Crystal	Space group	Functional	Result	expt.
InGeMoO6	P42nm	DFT-HSE06	high-frequency dielectric constant 5.12; index of refraction 2.26; birefringence δ 0.113; normal-incidence reflectance below the band gap 0.150; electronic polarizability αe 13.7 Å³ per formula unit	-
FeV(PO4)2F2	P-1, triclinic	r2SCAN+U and HSE06	high-frequency dielectric constant 4.10; ionic part of the relative permittivity 14.9; index of refraction 2.03; birefringence δ 0.379; normal-incidence reflectance below the band gap 0.115; electronic polarizability αe 19.7 Å³ per formula unit	-
Li4TaNb3O12	R3, rhombohedral	DFT-HSE06	high-frequency dielectric constant 4.54; index of refraction 2.13; birefringence δ 0.043; normal-incidence reflectance below the band gap 0.130; electronic polarizability αe 27.3 Å³ per formula unit	-
RbNa2AuO2	Pnnm, orthorhombic	DFT-r2SCAN	high-frequency dielectric constant 3.37; ionic part of the relative permittivity 6.41; index of refraction 1.84; birefringence δ 0.077; normal-incidence reflectance below the band gap 0.087; electronic polarizability αe 11.9 Å³ per formula unit	-
SmZn3P3	P63/mmc	DFT-HSE06	high-frequency dielectric constant 11.3; index of refraction 3.36; birefringence δ 0.056; normal-incidence reflectance below the band gap 0.293; electronic polarizability αe 25.5 Å³ per formula unit	-
NiTeO4	P21/c, monoclinic	DFT-HSE06	high-frequency dielectric constant 4.30; index of refraction 2.07; birefringence δ 0.090; normal-incidence reflectance below the band gap 0.122; electronic polarizability αe 8.26 Å³ per formula unit	-
9R-CsNiF3	-	DFT-HSE06	high-frequency dielectric constant 2.41; index of refraction 1.55; birefringence δ 0.018; normal-incidence reflectance below the band gap 0.047; electronic polarizability αe 6.19 Å³ per formula unit	CsNiF3 (P63/mmc): refractive index 1.5102 (at 589 nm, greatest principal value)
Mg6Se5S	C2/m, monoclinic	DFT-HSE06	high-frequency dielectric constant 5.69; index of refraction 2.39; birefringence δ 0.004; normal-incidence reflectance below the band gap 0.168; electronic polarizability αe 35.0 Å³ per formula unit	-
Mg2InPN4	Pmn21, orthorhombic	DFT-r2SCAN	high-frequency dielectric constant 4.69; ionic part of the relative permittivity 4.47; index of refraction 2.17; birefringence δ 0.180; normal-incidence reflectance below the band gap 0.136; electronic polarizability αe 12.5 Å³ per formula unit	-
Ba3InSe4Cl	I4/mcm, tetragonal	r2SCAN and r2SCAN+rVV10	high-frequency dielectric constant 5.20; index of refraction 2.28; birefringence δ 0.102; normal-incidence reflectance below the band gap 0.152; electronic polarizability αe 38.3 Å³ per formula unit; highest polar longitudinal optical phonon frequency 263 1/cm	-
SrSnSe2	P4/mmm, tetragonal	DFT-HSE06	high-frequency dielectric constant 15.3; index of refraction 3.91; birefringence δ 0.159; normal-incidence reflectance below the band gap 0.351; electronic polarizability αe 22.6 Å³ per formula unit	-
BaSnOTe	Pnma	DFT-HSE06	high-frequency dielectric constant 8.92; index of refraction 2.99; birefringence δ 1.050; normal-incidence reflectance below the band gap 0.248; electronic polarizability αe 19.3 Å³ per formula unit	-
Ba4Bi2O9	P-1, triclinic	DFT-r2SCAN	high-frequency dielectric constant 4.64; ionic part of the relative permittivity 17.1; index of refraction 2.15; birefringence δ 0.048; normal-incidence reflectance below the band gap 0.134; electronic polarizability αe 34.4 Å³ per formula unit	-
LaTiF7	P21/c, monoclinic	DFT-r2SCAN	high-frequency dielectric constant 2.44; ionic part of the relative permittivity 7.42; index of refraction 1.56; birefringence δ 0.013; normal-incidence reflectance below the band gap 0.048; electronic polarizability αe 10.8 Å³ per formula unit	-
Ba2Ta6O15(TeO3)2	C2/m, monoclinic	DFT-HSE06	high-frequency dielectric constant 4.13; index of refraction 2.03; birefringence δ 0.114; normal-incidence reflectance below the band gap 0.116; electronic polarizability αe 55.5 Å³ per formula unit	-
BaB12H12	P31c, trigonal	DFT-HSE06	high-frequency dielectric constant 2.78; index of refraction 1.67; birefringence δ 0.007; normal-incidence reflectance below the band gap 0.063; electronic polarizability αe 24.1 Å³ per formula unit	-
BaSr4Au2O8	I4/mmm	DFT-HSE06	high-frequency dielectric constant 4.12; index of refraction 2.03; birefringence δ 0.177; normal-incidence reflectance below the band gap 0.115; electronic polarizability αe 28.5 Å³ per formula unit	-
8H hexagonal BaMnO3	-	DFT-HSE06	high-frequency dielectric constant 5.04; index of refraction 2.25; birefringence δ 0.377; normal-incidence reflectance below the band gap 0.147; electronic polarizability αe 9.01 Å³ per formula unit	-
Gd3FeO6	Cmc21	DFT-HSE06	high-frequency dielectric constant 4.08; index of refraction 2.02; birefringence δ 0.047; normal-incidence reflectance below the band gap 0.114; electronic polarizability αe 16.8 Å³ per formula unit	-
BaSrCoF6	P-31c	PBEsol+U	high-frequency dielectric constant 2.27; index of refraction 1.51; birefringence δ 0.030; normal-incidence reflectance below the band gap 0.041; electronic polarizability αe 11.3 Å³ per formula unit; highest polar longitudinal optical phonon frequency 426 1/cm	-
Ba2Zr6BCl17	I4/m, tetragonal	DFT-HSE06	high-frequency dielectric constant 4.18; index of refraction 2.04; birefringence δ 0.052; normal-incidence reflectance below the band gap 0.118; electronic polarizability αe 79.0 Å³ per formula unit	-
Rb2Mn3Se4	Ibam, orthorhombic	DFT-HSE06	high-frequency dielectric constant 4.53; index of refraction 2.13; birefringence δ 0.146; normal-incidence reflectance below the band gap 0.130; electronic polarizability αe 31.4 Å³ per formula unit	-
TiMnIrSi	F-43m	DFT-HSE06	high-frequency dielectric constant 17.6; index of refraction 4.20; birefringence δ 0.000; normal-incidence reflectance below the band gap 0.379; electronic polarizability αe 10.3 Å³ per formula unit	-
LiInRh4O8	F-43m, cubic	DFT-HSE06	high-frequency dielectric constant 5.54; index of refraction 2.35; birefringence δ 0.000; normal-incidence reflectance below the band gap 0.163; electronic polarizability αe 23.2 Å³ per formula unit	-
Li2O2	C2/m, monoclinic	DFT-r2SCAN	high-frequency dielectric constant 2.68; ionic part of the relative permittivity 3.87; index of refraction 1.64; birefringence δ 0.280; normal-incidence reflectance below the band gap 0.058; electronic polarizability αe 3.01 Å³ per formula unit	-
K3OCl	Pnma	DFT-HSE06	high-frequency dielectric constant 2.45; index of refraction 1.56; birefringence δ 0.002; normal-incidence reflectance below the band gap 0.049; electronic polarizability αe 10.2 Å³ per formula unit	-
Ag3Sn2Si3P6	I-43m, cubic	DFT-r2SCAN	high-frequency dielectric constant 20.5; ionic part of the relative permittivity 3.27; index of refraction 4.53; birefringence δ 0.000; normal-incidence reflectance below the band gap 0.408; electronic polarizability αe 58.3 Å³ per formula unit	-
layered perovskite Li2SrTa2O7	I4/mmm, tetragonal	DFT-r2SCAN	high-frequency dielectric constant 4.23; ionic part of the relative permittivity 48.2; index of refraction 2.06; birefringence δ 0.076; normal-incidence reflectance below the band gap 0.120; electronic polarizability αe 17.5 Å³ per formula unit	-
CaTi2F10	C2	DFT-HSE06	high-frequency dielectric constant 2.09; index of refraction 1.44; birefringence δ 0.018; normal-incidence reflectance below the band gap 0.033; electronic polarizability αe 13.0 Å³ per formula unit	-
RhSi3P3	P21, monoclinic	DFT-r2SCAN	high-frequency dielectric constant 14.9; ionic part of the relative permittivity 2.61; index of refraction 3.87; birefringence δ 0.096; normal-incidence reflectance below the band gap 0.347; electronic polarizability αe 22.8 Å³ per formula unit	-
La3MoO7	P212121, orthorhombic	DFT-HSE06	high-frequency dielectric constant 4.52; index of refraction 2.12; birefringence δ 0.067; normal-incidence reflectance below the band gap 0.130; electronic polarizability αe 21.2 Å³ per formula unit	-
AuCrSnS3	Cmcm, orthorhombic	DFT-HSE06	high-frequency dielectric constant 12.1; index of refraction 3.48; birefringence δ 0.172; normal-incidence reflectance below the band gap 0.306; electronic polarizability αe 23.4 Å³ per formula unit	-